{"compound": "the reaction SiCl3CH3* → CH3* + SiCl3* on Co/Si-terminated CoSi2(110)", "method": "r²SCAN+rVV10//rev-vdW-DF2", "remark": "the same calculation in rev-vdW-DF2 missed its lab check; a lower path, on which other bonds change too, may exist", "forward barrier Ea,fwd, referenced to the adsorbed reactant [eV]": 1.69, "saddle-point energy with respect to the gaseous reactant [eV]": 1.16}